## orthorhombic ZrInSb₂ [#38]
PET-OMat-S (machine-learned potential) results
Hill shear modulus: 24.99 GPa
modulus of elasticity (Hill average): 66.85 GPa
polycrystalline Poisson's ratio ν (Hill average): 0.337
polycrystalline longitudinal elastic wave velocity vl: 3.721 km s⁻¹
polycrystalline shear wave velocity: 1.844 km s⁻¹
Debye temperature ΘD from the average sound velocity: 209.7 K

## YSc2In3Te6 [C2/m]
SevenNet-0 (machine-learned potential) results
Hill shear modulus: 13.09 GPa
modulus of elasticity (Hill average): 34.14 GPa
polycrystalline Poisson's ratio ν (Hill average): 0.304
polycrystalline longitudinal elastic wave velocity vl: 2.917 km s⁻¹
polycrystalline shear wave velocity: 1.548 km s⁻¹
Debye temperature ΘD from the average sound velocity: 161.2 K

## Cs2Y2S3Te [P3m1]
MACE-MPA-0 (machine-learned potential) results
Hill shear modulus: 21.99 GPa
modulus of elasticity (Hill average): 54.73 GPa
elastic stiffness constant C11: 65.24 GPa
elastic stiffness constant C12: 21.16 GPa
elastic stiffness constant C13: 19.96 GPa
elastic stiffness constant C33: 68.28 GPa

## rhombohedral Al₅N₂P₃ [#160]
PBEsol results
Hill shear modulus: 49.26 GPa
modulus of elasticity (Hill average): 128.0 GPa
elastic stiffness constant C11: 166.9 GPa
elastic stiffness constant C12: 67.57 GPa
elastic stiffness constant C13: 63.38 GPa
elastic stiffness constant C33: 249.1 GPa

## tetragonal SrAl₂S₄ [#97]
MACE-MPA-0+D3(BJ) (machine-learned potential) results
Hill shear modulus: 27.13 GPa
modulus of elasticity (Hill average): 67.64 GPa
elastic stiffness constant C11: 64.79 GPa
elastic stiffness constant C12: 32.29 GPa
elastic stiffness constant C13: 24.69 GPa
elastic stiffness constant C33: 115.5 GPa

## tetragonal SrMg₅N₂Sb₂ [#139]
PBEsol results
Hill shear modulus: 56.70 GPa
modulus of elasticity (Hill average): 135.9 GPa
maximum zone-centre vibrational frequency of the computational cell: 479.7 cm^-1
polycrystalline Poisson's ratio ν (Hill average): 0.198
polycrystalline longitudinal elastic wave velocity vl: 5.856 km s⁻¹
polycrystalline shear wave velocity: 3.592 km s⁻¹

## AlNbO4 [F-43m]
PBEsol+U results
Hill shear modulus: 20.56 GPa
modulus of elasticity (Hill average): 57.52 GPa
elastic stiffness constant C11: 112.7 GPa
elastic stiffness constant C12: 86.40 GPa
elastic stiffness constant C44: 27.71 GPa

## rhombohedral CdHgZn₃Te₅ [#160]
PET-OMAD-S (machine-learned potential) results
Hill shear modulus: 17.60 GPa
modulus of elasticity (Hill average): 46.62 GPa
elastic stiffness constant C11: 67.62 GPa
elastic stiffness constant C12: 34.16 GPa
elastic stiffness constant C13: 28.14 GPa
elastic stiffness constant C33: 83.01 GPa

## orthorhombic TaWRu₄ [#65]
PET-OMat-S (machine-learned potential) results
Hill shear modulus: 63.44 GPa
modulus of elasticity (Hill average): 174.5 GPa
polycrystalline Poisson's ratio ν (Hill average): 0.375
polycrystalline longitudinal elastic wave velocity vl: 4.795 km s⁻¹
polycrystalline shear wave velocity: 2.142 km s⁻¹
Debye temperature ΘD from the average sound velocity: 289.2 K

## BaSr2S3 [Immm]
PET-OMAD-S (machine-learned potential) results
Hill shear modulus: 17.38 GPa
modulus of elasticity (Hill average): 45.58 GPa
polycrystalline Poisson's ratio ν (Hill average): 0.311
polycrystalline longitudinal elastic wave velocity vl: 4.088 km s⁻¹
polycrystalline shear wave velocity: 2.139 km s⁻¹
Debye temperature ΘD from the average sound velocity: 229.8 K

## orthorhombic Al₂NP [#31]
PBEsol results
Hill shear modulus: 50.69 GPa
modulus of elasticity (Hill average): 133.2 GPa
polycrystalline Poisson's ratio ν (Hill average): 0.314
empirical-model Hv: 7.654 GPa
polycrystalline longitudinal elastic wave velocity vl: 8.142 km s⁻¹
polycrystalline shear wave velocity: 4.240 km s⁻¹

## Pd7Ir [Fm-3m]
MACE-MPA-0 (machine-learned potential) results
Hill shear modulus: 64.00 GPa
modulus of elasticity (Hill average): 171.0 GPa
elastic stiffness constant C11: 218.9 GPa
elastic stiffness constant C12: 150.7 GPa
elastic stiffness constant C44: 97.45 GPa
polycrystalline Poisson's ratio ν (Hill average): 0.336